DFT results

With transition-state theory on r2SCAN+rVV10, we obtain for the reaction [C8H17S]* + MoCl5 → Cl* + [C8H17S]MoCl4* at a full inhibitor layer of 1-octanethiol (bound by OctSH → C8H17S* + ½ H2; 6.1 per nm²), less one molecule per cell, on pristine W(110) (1.48 nm² slab cell, gas phase at 10 Pa) (remark: not checked against measurements; from a constrained structure, not a true saddle; the adsorbed precursor is ionized, so this holds only at about one per cell; the top may be a constrained point on the way into the layer; with estimated vibrations) a log10 of the frequency factor for reaction of the adsorbed molecule in s⁻¹ at 400 °C of 12.2 and a log10 of the first-order rate constant for reaction of the adsorbed species, in s⁻¹, at 400 °C of 7.6.